{"formula": "IMoNbTe₃", "sg": "C2/m", "xc": "r2SCAN+rVV10", "enthalpy of formation [eV per atom]": -0.45}
{"formula": "hexagonal-diamond germanium", "sg": "P6₃/mmc", "xc": "r²SCAN", "enthalpy of formation [eV per atom]": 0.02}
{"formula": "barium hafnium tantalum nitride (Ba₅Hf₄TaN₁₀)", "sg": "P4/n", "xc": "r²SCAN", "enthalpy of formation [eV per atom]": -1.50}
{"formula": "Cd₂F₉H₆N₃Zn₄", "sg": "P2₁", "xc": "HSE06", "enthalpy of formation [eV per atom]": -1.52}
{"formula": "calcium rhenium oxide (Ca₉ReO₉)", "sg": "P4/mmm", "xc": "r²SCAN", "enthalpy of formation [eV per atom]": -2.98}
{"formula": "sodium hafnium titanium nitride (Na₄Hf₃Ti₉N₁₆)", "sg": "P1", "xc": "r²SCAN", "enthalpy of formation [eV per atom]": -1.61}
{"formula": "cesium scandium sulfide (Cs₂Sc₆S₉)", "sg": "P3̄1m", "xc": "r2SCAN+rVV10", "enthalpy of formation [eV per atom]": -2.13}
{"formula": "CaIn₁₅NiO₄₈Y₁₅", "sg": "P1", "xc": "HSE06", "enthalpy of formation [eV per atom]": -2.55}
{"formula": "tin telluride (SnTe₃)", "sg": "P2₁", "xc": "r²SCAN", "enthalpy of formation [eV per atom]": -0.08}
{"formula": "titanium oxide (Ti₃O₄)", "sg": "Pmmm", "xc": "r2SCAN+U", "enthalpy of formation [eV per atom]": -2.92}
{"formula": "FeCo₂Pd₃ intermetallic", "sg": "Cmmm", "xc": "r²SCAN", "enthalpy of formation [eV per atom]": -0.03}
{"formula": "MnFeOs2", "sg": "Ama2", "xc": "r²SCAN", "enthalpy of formation [eV per atom]": 0.03}